{"compound": "α-cristobalite SiO₂(101) with 4.9 Q³ silanols/nm²", "system": "N atom (in C12H29HfN3; bonded to 2 C and Hf; N-C 1.46 Å, N-Hf 2.02 Å; one of 2 alike) of the adsorbed product of the step O-Hf(NEt2)3* + H → O-Hf(NEt2)2(NEtCHMe)* + H2 (earlier: Hf(NEt2)4 binds at O-H and loses NEt2 as HNEt2), θ = 0.61 nm⁻²", "method": "r²SCAN ΔSCF on r²SCAN+rVV10 geometries", "remark": "not checked against measurements; the product may have lower forms", "core-level N 1s binding-energy shift (relative to N bonded to 2 C and Hf in gaseous Hf(NEt2)4) [eV]": 0.17, "initial-state part of the N 1s shift (relative to N bonded to 2 C and Hf in gaseous Hf(NEt2)4) [eV]": 0.71, "final-state (screening) part of the N 1s shift (relative to N bonded to 2 C and Hf in gaseous Hf(NEt2)4) [eV]": -0.54}
{"compound": "aminated monoclinic HfO2(001), with 3.8 bridging NH2 and 3.8 bridging OH per nm²", "system": "N atom (bonded to 2 H and C, and to Hf of the surface; donating an H bond to O) of intact adsorbed aniline, coverage 0.95 per nm²", "method": "PBEsol ΔSCF on r²SCAN+rVV10 geometries", "remark": "not checked against measurements; the surface is metastable, as it has a lower form", "N 1s CLS vs. N bonded to 2 H and C in gaseous benzenamine [eV]": -0.91}
{"compound": "β-Si3N4", "space_group": "P63/m", "system": "interstitial Au, charge -1, atom: N with 3 Si at 1.72 to 1.77 Å, 4.4 Å from the defect", "method": "r²SCAN ΔSCF", "remark": "such values missed their lab check", "N 1s core-level shift relative to the same site in the perfect crystal [eV]": -0.57, "N 1s binding energy minus its site-averaged value in the defect-free lattice [eV]": -0.88, "initial-state contribution to the N 1s core-level shift relative to the same site in the perfect crystal [eV]": -0.53, "final-state relaxation contribution to the N 1s BE shift from the perfect-lattice value at the same site [eV]": -0.04}
{"compound": "SiO₂-covered Si₃N₄ (model 2)", "system": "N atom (bonded to 3 Si at 1.70 to 1.84 Å; 1.7 Å from the defect's centre; 1.3 Å into the amorphous Si3N4 from the interface) at a Si dangling bond (backed by three N) (charge +1; 2.5 Å into the amorphous Si3N4 from the interface) in a stack", "method": "PBEsol ΔSCF on HSE06 geometries", "remark": "atoms' shifts narrowly missed their lab check; one small model of the interface", "N 1s core-level shift with respect to the mean binding energy in the interior of a-Si₃N₄ without the defect [eV]": 1.58, "N 1s binding energy shift due to initial-state effects, relative to the line averaged over the interior of the amorphous Si₃N₄ before the defect is introduced [eV]": 1.76, "final-state term in ΔEB(N 1s), taking the interior mean of the defect-free amorphous Si₃N₄ as zero [eV]": -0.18}
{"compound": "aluminum nitride", "system": "Hᵢ-Ga_Al associate, charge -1, atom: N with 3 Al at 1.85 to 1.92 Å and 1 Ga at 1.94 Å, 1.9 Å from the defect", "method": "HSE06 ΔSCF on r²SCAN geometries", "remark": "such values missed their lab check", "change in nitrogen 1s binding energy from its perfect-crystal value [eV]": -0.60}
{"compound": "Ru(0001), with a quarter layer of O in hcp hollows (2×2)", "system": "N atom (bonded to 2 C and Hf; one of 2 alike) of intact adsorbed HfCp(NMe2)3, coverage 0.99 per nm²", "method": "PBEsol ΔSCF on r²SCAN+rVV10 geometries", "remark": "not checked against measurements; the hole is probably overscreened in this small cell", "N 1s XPS chemical shift vs. gas-phase Hf(C5H5)[N(CH3)2]3 (N bonded to 2 C and Hf) after adding the surface's pre-adsorption work function [eV]": 0.26}
{"compound": "RuAl(110) (clean surface)", "system": "N atom (bonded to 2 C and Ti; N-C 1.45 Å, N-Ti 1.99 Å) of intact adsorbed Ti(NMe2)4, θ = 1.00 nm⁻²", "method": "PBEsol ΔSCF on r²SCAN+rVV10 geometries", "remark": "not checked against measurements; the hole is probably overscreened in this small cell; a charge-transfer final state, so the main line may lie higher", "N 1s binding energy shift with respect to N bound to 2 C and one Ti in gas-phase TDMAT (work function of the adsorbate-free surface added) [eV]": -0.35}
{"compound": "bare (0001) surface of α-Al₂O₃", "system": "N atom (in C2H6N; bonded to 2 C, and to Al of the surface) of the adsorbed product of the step SiMe3(NMe2) → SiMe3* + NMe2*, θ = 0.73 nm⁻²", "method": "PBEsol ΔSCF on r²SCAN+rVV10 geometries", "remark": "not checked against measurements; the product may have lower forms", "ΔBE(N 1s) vs. N bonded to 2 C and 1 Si in Me3SiNMe2(g) [eV]": -2.31}